Calculated properties

According to rev-vdW-DF2//r2SCAN+rVV10, the reaction RuO4 → RuO3* + O* at a full inhibitor layer of pivalic acid (bound by tBuCOOH → C5H9O2* + ½ H2; 3.8 per nm²), less one molecule per cell, on clean Ru(0001) surface (1.57 nm² of surface per supercell) (remark: not checked against measurements; other bonds change too) has a reaction energy (from the separated reactants to the adsorbed products) of -4.77 eV.
According to r2SCAN+rVV10, the reaction ZnEt2 → ZnC2H5* + C2H5* (ZnEt2 = diethylzinc) on clean Mo(110) surface (1.12 nm² of surface per supercell) (remark: not checked against measurements) has a reaction energy (from the separated reactants to the adsorbed products) of -2.76 eV.